Calculated properties

## orthorhombic TiW$_{2}$(1 0 0) slab in Fmmm, thickness t = 9.5 Å
r2SCAN+rVV10 results
work function Φ: 4.20 eV

## hexagonal YSc(11-20) slab in P-6m2, thickness t = 5.2 Å
PBEsol results
work function Φ: 3.01 eV

## Na2LiTe3 in Cmcm, (100) surface, 21.1 Å film
PBEsol results
work function Φ: 3.70 eV

## monoclinic ordered Zr$_{0.4}$Ti$_{0.6}$N(0 0 1) slab in C2/m, thickness t = 9.8 Å
PBEsol results
work function Φ: 2.26 eV

## orthorhombic HfTaNbC$_{3}$(0 1 0) slab in Imm2, thickness t = 9.0 Å
r2SCAN+SOC results
work function Φ: 3.43 eV

## orthorhombic ordered W$_{0.5}$Mo$_{0.5}$(0 1 0) slab in Cmmm, thickness t = 4.5 Å
r2SCAN results
work function Φ: 4.52 eV

## InGa4Sb5 in R3m, (11-20) surface, 6.6 Å film
PBEsol results
remark: doubtful: the k-points may have missed a band edge, or a crossing of bands
work function Φ: 4.60 eV

## tetragonal Hf$_{2}$Ta$_{3}$C$_{5}$(1 1 0) slab in I4/mmm, thickness t = 6.8 Å
r2SCAN+rVV10 results
work function Φ: 3.46 eV

## cubic Na$_{3}$Bi(1 1 0) slab in Fm-3m, thickness t = 10.8 Å
PBEsol results
work function Φ: 3.29 eV

## Ni3Al4 in C2/m, (001) surface, 4.5 Å film
PBEsol results
work function Φ: 4.51 eV

## D019 Ti$_{3}$Sn(0001) slab, thickness t = 9.5 Å
PBE results
work function Φ: 4.28 eV

## Ta4Te5S3, sheet
revPBE results
remark: doubtful
work function Φ: 4.93 eV

## orthorhombic MnAs(1 0 0) slab in Pnma, thickness t = 10.8 Å
PBE results
work function Φ: 4.78 eV

## cubic PdSi(0 0 1) slab in P2$_{1}$3, thickness t = 4.9 Å
WC results
work function Φ: 4.70 eV

## Ge2S3Se, As substituting for Se in a sheet, 1 in 6
PBEsol results
remark: doubtful
work function Φ: 5.41 eV

## δ-TiH$_{2}$(1 1 0) slab, thickness t = 6.2 Å
r2SCAN results
work function Φ: 3.05 eV